| Formula | Space group | Functional | Remark | Result |
|---|---|---|---|---|
| cubic Cr(100)/cubic LiBr(100) stack | - | r2SCAN+rVV10 | - | shortest nearest-neighbour distance across the interface 2.71 angstrom; dipole-induced potential shift at the interface 0.982 eV |
| cubic Al(100) contact to cubic Cu3TaS4(100) | - | r2SCAN+rVV10 with HSE06 band edges | this method failed a lab check: a barrier's change between two metals on one substrate | Schottky barrier to the conduction band 0.923 eV; Schottky barrier to the valence band 1.92 eV |
| CoBe3 | Fm-3m | r2SCAN+rVV10 | - | ΔHf -0.13 eV per atom |
| vertical HfSe2/WTe2 heterostructure of monolayers | - | r2SCAN+rVV10 with HSE06 band edges | unreliable, as it has next to no gap; this method failed a lab check: barrier for holes | VBO (bottom layer − the top layer) 1.06 eV |
| film of monoclinic ZrSe3(101) on hexagonal Si3N4(10-10) | - | r2SCAN+rVV10 with HSE06 band edges | - | VBO (film − the substrate) 1.15 eV; CBO (film − the substrate) -3.69 eV |
| monoclinic Zn2Sn2AsP3 | C2, monoclinic | r2SCAN meta-GGA | - | ΔHf -0.27 eV per atom |
| orthorhombic PtSi(101)/trigonal Ge2Sb2Te5(0001) stack | - | r2SCAN+rVV10 | - | shortest nearest-neighbour distance across the interface 2.68 angstrom; dipole-induced potential shift at the interface 0.656 eV |
| cubic Ag(111) contact to hexagonal MoSe2(0001), fit 2 | - | r2SCAN+rVV10 with HSE06 band edges | this method failed a lab check: a barrier's change between two metals on one substrate | Schottky barrier to the conduction band 0.369 eV; Schottky barrier to the valence band 1.03 eV |
| hexagonal Pd2Si(10-10)/tetragonal BaSe3(100) stack | - | r2SCAN+rVV10 | this method failed a lab check: work of separation | ideal work of separation 1.41 J/m² |
| monoclinic V2O5(001)/rhombohedral GeSb2Te4(0001) stack | - | r2SCAN+rVV10 | - | ideal work of separation 0.358 J/m²; shortest nearest-neighbour distance across the interface 2.91 angstrom; dipole-induced potential shift at the interface 2.50 eV |
| Pa-3 PdAs2(100) on Fm-3m NiO(100) | - | r2SCAN+rVV10 with HSE06 band edges | this method failed a lab check: a barrier's change between two metals on one substrate | Schottky barrier to the conduction band 3.22 eV; Schottky barrier to the valence band 1.41 eV |
| orthorhombic AlInN2(010) [wurtzite (10-10)]/trigonal MgI2(0001) stack | - | r2SCAN+rVV10 | - | ideal work of separation 0.330 J/m²; shortest nearest-neighbour distance across the interface 3.35 angstrom; dipole-induced potential shift at the interface 0.656 eV |
| film of hexagonal BN(0001) on rhombohedral CrCl3(0001) | - | r2SCAN+rVV10 with HSE06 band edges | - | VBO (film − the substrate) 1.26 eV; CBO (film − the substrate) 2.86 eV |
| a-Hf0.9Sr0.1O1.9–4H-SiC interface | - | r2SCAN with hybrid band edges | a learned potential made the glass | ΔEv (barrier for holes from the semiconductor into the insulator) 2.16 eV |
| trigonal Ta2N(0001)/trigonal Rb2PtC2(11-20) stack | - | r2SCAN+rVV10 | - | shortest nearest-neighbour distance across the interface 2.23 angstrom; dipole-induced potential shift at the interface 2.81 eV |
| tetragonal YSi2(103)/rhombohedral Bi(0001) stack, fit 2 | - | r2SCAN+rVV10 | - | ideal work of separation 0.578 J/m²; shortest nearest-neighbour distance across the interface 2.73 angstrom; work function difference (film minus the substrate) 0.164 eV |
| hexagonal Mg(0001)/trigonal CaMg2Bi2(0001) stack | - | r2SCAN+rVV10 | this method failed a lab check: work of separation | ideal work of separation 0.698 J/m² |
| cubic Au(111)/orthorhombic Ca2SnO4(010) stack | - | r2SCAN+rVV10 | - | shortest nearest-neighbour distance across the interface 2.40 angstrom; dipole-induced potential shift at the interface 2.26 eV |
| MgNi2O3 | Immm | r2SCAN+rVV10 | - | mean atomic volume 9.0 Å³/atom |
| interface of BaxPb1−xHfO3 (x = 0.5) with BaZrO3, coherently strained to (001)-oriented BaZrO3 | - | a dielectric-dependent hybrid with spin–orbit coupling | - | VBO (first layer − the second layer) 0.460 eV; computed band gap Eg of the first layer 4.46 eV; computed band gap Eg of the second layer 5.16 eV |
| MoSSe monolayer (Se side down) contacted by NiSi2(111) | - | r2SCAN+rVV10 | - | work of adhesion W_adh for rigid separation 0.381 J/m²; interlayer spacing at the contact 3.15 angstrom; contact work function 4.56 eV; VL shift on addition of the two-dimensional layer 0.655 eV |
| Pnma YCuS2(100) on C2/c BiVO4(11-1) | - | r2SCAN+rVV10 | - | ideal work of separation 0.755 J/m²; shortest nearest-neighbour distance across the interface 2.27 angstrom; dipole-induced potential shift at the interface 2.12 eV |
| orthorhombic ScGe(010)/cubic NiAl(110) stack | - | r2SCAN+rVV10 | - | ideal work of separation 2.37 J/m²; shortest nearest-neighbour distance across the interface 2.51 angstrom; work function difference (film minus the substrate) -2.01 eV |
| vertical BiOCl/PtSe2 heterostructure of monolayers | - | r2SCAN+rVV10 with HSE06 band edges | this method failed a lab check: barrier for holes | VBO (bottom layer − the top layer) 2.33 eV |
| orthorhombic Cs2S(100)/orthorhombic Ca3Ti2O7(100) stack | - | r2SCAN+rVV10 | - | ideal work of separation 0.359 J/m²; shortest nearest-neighbour distance across the interface 2.73 angstrom; dipole-induced potential shift at the interface -1.29 eV |
| rhombohedral ZnCO3(10-14)/rhombohedral CaMgC2O6(10-14) stack | - | r2SCAN+rVV10 | - | ideal work of separation 1.43 J/m²; shortest nearest-neighbour distance across the interface 2.03 angstrom; dipole-induced potential shift at the interface 1.06 eV |
| hexagonal Hf2S(0001) contact to orthorhombic InVO4(010) | - | r2SCAN+rVV10 with HSE06 band edges | this method failed a lab check: a barrier's change between two metals on one substrate | Schottky barrier to the conduction band 1.33 eV; Schottky barrier to the valence band 3.32 eV |
| I41/amd Sn(101) on P21/m Ta2Se3(10-1), fit 2 | - | r2SCAN+rVV10 | - | ideal work of separation 0.588 J/m²; shortest nearest-neighbour distance across the interface 2.88 angstrom; work function difference (film minus the substrate) -0.177 eV |
| tetragonal IrO2(110)/GaSe(0001) (P63/mmc) stack | - | r2SCAN+rVV10 | - | shortest nearest-neighbour distance across the interface 2.95 angstrom; dipole-induced potential shift at the interface 0.598 eV |
| NiAl(110) on SrF2(111) (fluorite structure) | - | r2SCAN+rVV10 with HSE06 band edges | - | Schottky barrier to the conduction band 3.08 eV |
| cubic LaSe(100)/cubic Mg2Sn(111) stack | - | r2SCAN+rVV10 | - | shortest nearest-neighbour distance across the interface 2.68 angstrom; dipole-induced potential shift at the interface -0.614 eV |
| tetragonal SrCd2Ga2 | I4/mmm, tetragonal | r2SCAN meta-GGA | - | mean atomic volume 23.4 Å³/atom |